Calculated properties

1. a-InGaZnO₄ obtained at a quenching rate of 3 K ps⁻¹, O atom (bonded to 2 In and 2 Ga; to 2 In and 1 Ga without the defect; 3.41 Å from the defect) at an O vacancy holding one H (charge +1; as H on metal; the missing O was bonded to 2 Ga and 1 Zn; nearest metals Ga at 1.8 Å, Ga at 2.0 Å, Zn at 2.7 Å, Zn at 2.9 Å and Zn at 3.2 Å): HSE06 on r²SCAN geometries (remark: such values missed their lab check; a learned potential made the glass) ¹⁷O NMR quadrupolar coupling parameter C_Q -2.37 MHz
2. gaseous WBr4⁺, doublet, cation of: tungsten tetrabromide: ωB97X-D3(BJ) W–Br distance (center to ligand) 2.315 Å, minimum Br-W-Br angle 108 deg, max. bond angle Br-W-Br 113 deg
3. MoI₄ + SiI₃ → MoI₃ + SiI₄ reaction with all species adsorbed on the Si-terminated (112) surface of the tetragonal phase of MoSi₂: harmonic transition-state theory on optB88-vdW//rev-vdW-DF2 (remark: the same calculation in rev-vdW-DF2 missed its lab check on barriers; an adsorbate has partly split; close to its periodic image, so may depend on the cell's size; only an estimate, as no saddle converged) base-10 logarithm of the per-site reverse rate constant in s⁻¹ at 300 °C and unit coverages -3.7
4. a-InGaZnO (In:Ga:Zn = 2:3:1), O atom (neighbours Ga at 1.85 Å (which has 5 O), Zn at 2.01 Å (5 O), In at 2.20 Å (5 O), In at 2.26 Å (6 O); 2.84 Å from the defect) at an O vacancy (charge +1; the missing O was bonded to 2 In and 2 Ga; nearest metals Ga at 1.9 Å, In at 2.0 Å, In at 2.6 Å, Ga at 2.7 Å and Zn at 3.0 Å): r2SCAN meta-GGA (remark: not checked against measurements; a learned potential made the glass; this form is never the stable one in HSE06) isotropic hyperfine interaction constant of the ¹⁷O nucleus -43.0 MHz, ¹⁷O hyperfine principal value (smallest in magnitude) -32.1 MHz, intermediate-magnitude ¹⁷O A-tensor principal component -32.2 MHz, largest-magnitude ¹⁷O A-tensor principal component -64.8 MHz
5. surface decomposition of AlHI* to AlI* + H* on the Al termination of Al₃Ta(110): harmonic transition-state theory on r²SCAN+rVV10//rev-vdW-DF2 (remark: the same calculation in rev-vdW-DF2 missed its lab check on barriers) lg(k_fwd/s⁻¹) at 200 °C 5.6, lg(k_fwd/s⁻¹) at 300 °C 7.0, lg(k_fwd/s⁻¹) at 400 °C 8.0
6. ScCl₂(AsH₃) + Cl⁻ channel of DEA to gaseous ScCl₃(AsH₃): PBE0-D3(BJ)//ωB97X-D3(BJ) (remark: not checked against measurements) thermodynamic energy threshold E_thr at 0 K 1.68 eV
7. clean GaN(101̄0) surface, neutral Sc atom on Ga's site, 1.32 nm² cell: r²SCAN+rVV10 average Sc–host bond length in the topmost atomic layer 2.02 Å, mean distance from Sc in the second atomic layer to its bonded host neighbours 2.06 Å, mean Sc–host bond length with Sc two atomic layers below the topmost layer 2.08 Å, mean length of the Sc atom's bonds to the host (in the fourth atomic layer) 2.06 Å, average Sc–host bond length for Sc in the sixth atomic layer 2.05 Å
8. slab of Mo(110) with preadsorbed O (0.50 ML, 2×1 pattern, threefold hollow positions) and 10.7 Cl atoms subsequently adsorbed per nm², removal of one surface atom as MoOCl4(g), 1.12 nm² cell: r²SCAN+rVV10 (remark: not checked against measurements; a rebuilt layer, which a real surface needn't reach; an upper bound) lowest removal energy found among the sites, with any ligands supplied by the surface 2.63 eV
9. rutile-structured TiO₂ with 2 aluminum substituted for titanium and 1 missing oxygen atom per 16 formula units, lowest arrangement found, (110) film clamped to the lattice of IrO2, space group Cm, the ideal rutile cell's axes a ≤ b, single domain at 0 K and fixed strain: DFT-LDA (remark: the same calculation in r2SCAN+rVV10 missed its lab check; the rutile cell can't hold a distortion that may lower it; for one orientation of the dopants; the cell is polar, so this may be a frozen ferroelectric's response; r2SCAN+rVV10 missed a lab check of how strain shifts anatase's soft mode; undoped rutile TiO2 comes out much too soft) field-induced polarization perpendicular to the film at 1 MV/cm, for the softer field polarity 4.16 μC/cm², volumetric energy storage density (ESD) at 1 MV/cm across the film thickness in the softer bias polarity 2.07 J/cm³
10. OH-terminated amorphous TiO₂ (4.1 OH nm⁻²), tetrakis(dimethylamido)titanium adsorbed on a full inhibitor layer of aniline (bound by aniline + OH* → C6H6N* + H2O; 2.7 per nm²), 1.46 nm² cell: transition-state theory on rev-vdW-DF2//r²SCAN+rVV10 (remark: not checked against measurements; it binds more strongly between the inhibitors; one patch of a glass that a learned potential made; rates may be too high at low temperature; with estimated vibrations) Arrhenius activation energy E_a,des for desorption of the intact molecule, T = 250 °C 0.91 eV, log10(k_des/s⁻¹) for molecular desorption at 150 °C 7.9, log10(k_des/s⁻¹) for molecular desorption at 250 °C 10.0, log10(k_des/s⁻¹) for molecular desorption at 350 °C 11.4
11. bare Ir(111) surface, Si atom (bonded to 4 O) of intact adsorbed Si(OEt)4, coverage 0.98 per nm²: r²SCAN+rVV10 shortest Si–O bond length 1.61 Å, longest Si–O bond length 1.65 Å, z coordinate relative to the highest non-hydrogen atom of the slab without adsorbate 3.4 Å
12. interstitial O₂ molecule in a-InZnO with In:Zn = 1:5, at a site beside a void where it rests at charge 0 as a triplet O2 molecule, with O bonded to Zn at 2.27 Å, and O bonded to Zn at 2.34 Å, Zn at 2.50 Å: HISS (remark: a learned potential made the glass; not checked against measurements, and a related check on crystals missed; one site in one model) effective U of the defect 1.12 eV
13. the gas-phase ion-pair formation e⁻ + SiH2FCl → SiH2F⁺ + Cl⁻ + e⁻: B2GP-PLYP-D3(BJ)//ωB97X-D3(BJ) (remark: not checked against measurements) thermodynamic energy threshold E_thr at 0 K 9.34 eV
14. Si2ON2 (Cmc21), interstitial Au, with the pure elements as reservoirs: rev-vdW-DF2 with HSE06 band edges (remark: a lower state may be missing; not checked against measurements) formation energy for E_F in the middle of the band gap 3.93 eV, equilibrium charge state for a mid-gap Fermi level 1 e
15. near-interface Si dangling bond (back bonds: 2 Si, 1 O) in SiO₂ on Si(001), 1.2 Å into the Si from interface 1, total charge 0, reaction: Si-H + H2O → Si-OH + H2: r²SCAN+rVV10 + transition-state theory with a kT/h prefactor (remark: one path at one site in one model; not checked against measurements) base-10 logarithm of the zero-point-corrected forward rate in s⁻¹ at 125 °C -1.3, base-10 logarithm of the zero-point-corrected forward rate in s⁻¹ at 400 °C 4.8
16. P–Cs pair (neutral atoms, isolated), lowest electronic state found, spin-unrestricted: scalar-relativistic ωB97M-V (remark: unlike r2SCAN's) 2M_S at R = 0.25 Å 2, 2M_S at R = 1 Å 0.00, 2M_S at R = 2.4 Å 0.00
17. α-cristobalite SiO2(101) with 4.9 single silanols per nm², reaction O-HfCl3* + MeOH → O-HfCl2(OMe)* + HCl (co-reactant's ligand exchange; following O-H* + HfCl4 → O-HfCl3* + HCl; the grafted Hf is bonded to one O and one OH of the surface), 1.63 nm² cell: transition-state theory on r²SCAN+rVV10 (remark: this method missed its lab check on barriers; the products lie above the transition state) common logarithm of the barrier-crossing frequency per free site, in s⁻¹, from the gas at 1 Torr and 300 °C 2.4, common logarithm of the barrier-crossing frequency per free site, in s⁻¹, from the gas at 1 Torr and 400 °C 2.2, log10 of the rate coefficient in s⁻¹ for crossing the barrier out of the adsorbed state at 100 °C 0.0, log10 of the rate coefficient in s⁻¹ for crossing the barrier out of the adsorbed state at 200 °C 2.7, log10 of the rate coefficient in s⁻¹ for crossing the barrier out of the adsorbed state at 300 °C 4.4, log10 of the rate coefficient in s⁻¹ for crossing the barrier out of the adsorbed state at 400 °C 5.6
18. the gas-phase dissociative ionization e⁻ + BF2I → BFI⁺ + F + 2 e⁻: r²SCAN-D4//ωB97X-D3(BJ) (remark: not checked against measurements) thermodynamic energy threshold E_thr at 0 K 14.50 eV
19. B at the coincidence interface of Rh(111) with two sheets of graphene, one solute atom per 0.81 nm², matched at 13:16 surface cells, rotated by 13.9°, graphene strained by -1.6% and -1.6%: rev-vdW-DF2 (remark: not checked against measurements; an idealized interface, with no sites tried inside the graphene) segregation energy at the most stable site, relative to an interstitial site in bulk Rh (negative = favorable segregation) -0.38 eV
20. dissociation of adsorbed CH₂CHCH into adsorbed CH₂CCH and H on Cu(111): harmonic transition-state theory on r²SCAN+rVV10//rev-vdW-DF2 (remark: the same calculation in rev-vdW-DF2 missed its lab check on barriers) lg(k_fwd/s⁻¹) at 200 °C 1.6, lg(k_fwd/s⁻¹) at 300 °C 3.7, lg(k_fwd/s⁻¹) at 400 °C 5.2, base-10 logarithm of the per-site reverse rate constant in s⁻¹ at 300 °C and unit coverages 4.6
21. hexagonal GaN, iridium interstitial (Irᵢ), net spin 0 μB at charge +1 and 1 μB at charge 0: DD-r²SCAN (remark: a lower electronic state was found; such values missed their lab check) vertical transition energy for radiative electron capture, initial charge state +1 0.42 eV, vertical photoionization energy for electron emission from charge state 0 2.60 eV, vertical transition energy for radiative hole capture, initial charge state 0 1.09 eV, vertical photoionisation energy for hole release from charge state +1 3.27 eV
22. AlN (wurtzite), Li content 4.17% and P content 4.17% of cation sites, stress-free, one quasi-random Al44Li2P2N48 cell: DFT (PBEsol) (remark: the same calculation in r2SCAN+rVV10 missed its lab check) kt² 7.8 %
23. freestanding (1̄01)-oriented monoclinic Hf₀.₅Zr₀.₅O₂ (P21/c) thin film with a thickness of 8 cation layers, Hf and Zr in alternate planes, with 1 HCl taken up on each face per 35 Å² cell: r²SCAN+rVV10 (remark: not checked against measurements) surface stress component parallel to the 5.21 Å lattice vector (positive = tensile) 0.50 N/m, surface stress perpendicular to the 5.21 Å cell edge (tensile positive) 2.43 N/m, magnitude of the surface shear stress along the 5.21 Å cell edge 0.01 N/m
24. gas-phase dissociation MoO2Cl2(OMe2)⁺ (in loosely held pieces) → MoO2Cl(OMe2) + Cl⁺: ωB97M-V//ωB97X-D3(BJ) (remark: not checked against measurements) D(0 K) 6.58 eV
25. GaN (wurtzite), Zn content 12.5% and Zr content 12.5% of cation sites, stress-free, one quasi-random Ga36Zn6Zr6N48 cell: r2SCAN meta-GGA (remark: not checked against measurements) unit-cell edge length a 3.255 Å, c 5.211 Å
26. surface decomposition of SiHI* to SiI* + H* on the Si termination of NiSi₂(111): optB88-vdW//rev-vdW-DF2 (remark: the same calculation in rev-vdW-DF2 missed its lab check) forward barrier E_a,fwd, referenced to the adsorbed reactant 0.33 eV
27. cubic OsAl (Pm3̄m, #221), hydrogen interstitial (Hᵢ), under 1 bar of H2, if no compound forms: PBEsol on rescaled r²SCAN geometries (remark: not checked against measurements) log10 of the equilibrium concentration of dissolved H in atoms per host atom at 100 °C -9.6, log10 of the equilibrium concentration of dissolved H in atoms per host atom at 400 °C -6.6, log10 of the equilibrium concentration of dissolved H in atoms per host atom at 800 °C -5.2
28. H elimination from the CH₃CH(CH₂)CH₃ ligand of Ti(CH₃CH(CH₂)CH₃)Br₃* to give Ti(CH₃C(CH₂)CH₃)Br₃* and H* on Al-terminated Al₃Ti(110): harmonic transition-state theory on RPBE//rev-vdW-DF2 (remark: further bonds break past the saddle) lg(k_fwd/s⁻¹) at 200 °C 6.1, lg(k_fwd/s⁻¹) at 300 °C 7.3, lg(k_fwd/s⁻¹) at 400 °C 8.2, base-10 logarithm of the per-site reverse rate constant in s⁻¹ at 300 °C and unit coverages 12.6
29. single F_Al defect in the first atomic layer of CoAl(110) (Al/Co termination), F relaxes off the site: rev-vdW-DF2 (remark: this method missed its lab check on pure metals) energy to replace one aluminum atom with fluorine, referred to gaseous HF less half a molecule of H₂ and to solid aluminum 1.93 eV, energy of the impurity at this site relative to the same kind of site 4.1 Å deep (negative means more stable here) -3.35 eV
30. the gas-phase dissociation RuHF → RuH + F: ωB97M-V//ωB97X-D3(BJ) (remark: not checked against measurements; a ground state's spin is unsure) D_0 4.37 eV
31. otherwise H-covered Si(001)-2×1, reaction Ge2H6(g) → GeH3* + GeH3* (dissociative adsorption; GeH3 goes to the Si atom and GeH3 to the C atom) at the two atoms of one dimer (bare Si and bare C), 2.36 nm² cell: rev-vdW-DF2//r²SCAN+rVV10 (remark: not checked against measurements; other bonds change too; the product isn't quite the equation's) reaction energy relative to the separated reactants -0.97 eV
32. aqueous oxidation of the Si-Si bond of SiH-Si at a corner of a ten-atom cage cut from silicon and capped with H, as on a (111) face (a cluster model of silicon) by H2O2, 3 further explicit waters, etchant at 1 mol/L, one-step oxidation: r²SCAN-D4/SMD//B3LYP-D4 (remark: this method missed its lab check) reactant-complex free energy at 25 °C, referenced to the free reactants 30.0 kJ mol⁻¹, Gibbs energy of the transition state relative to the separated reactants (2 Si-O bonds form, Si-Si breaks and O-O breaks, 25 °C) 95.1 kJ/mol, Gibbs energy ΔG of the post-reactive complex relative to the reactants at infinite separation (25 °C) -428.4 kJ mol⁻¹